Simulation summary

Y4Zr3O12 (space group P-1), Cl on O's site, site 2i at 0.41 0.58 0.18 by r2SCAN with HSE06 band edges → number of unpaired electrons in the +1 charge state 0.00, number of unpaired electrons in the 0 charge state 1, number of unpaired electrons in the -1 charge state 0.00
SrS3 (space group P-421m), F on S's site, site 4e at 0.18 0.68 0.47 by r2SCAN with HSE06 band edges → number of unpaired electrons in the +1 charge state 0.00, number of unpaired electrons in the 0 charge state 1, number of unpaired electrons in the -1 charge state 0.00
KCuZrS$_3$ (space group Cmcm, #63), Cu-on-Zr antisite defect by r2SCAN with HSE06 band edges → number of unpaired electrons in the -1 charge state 0.00, number of unpaired electrons in the -2 charge state 1, number of unpaired electrons in the -3 charge state 0.00
α-strontium phosphate, Sr vacancy, site 6c at 0 0 0.21 by r2SCAN with HSE06 band edges (remark: further charges may be stable) → number of unpaired electrons in the -1 charge state 1, number of unpaired electrons in the -2 charge state 0.00